{"formula": "BaPdHg", "sg": "P63/mmc, no. 194", "xc": "PBEsol", "phonon-limited resistivity along the most conductive direction at 300 K [micro-ohm cm]": 18.44, "ratio of the largest to the smallest principal resistivity": 2.14, "ρ_ph(77 K) from Ziman's resistivity formula [micro-ohm cm]": 5.27, "phonon-limited (1/ρ)(dρ/dT) at T = 300 K [% per K]": 0.34, "electron mean free time in the Drude model at 300 K [fs]": 12.9, "PBEsol plasma energy [eV]": 4.11}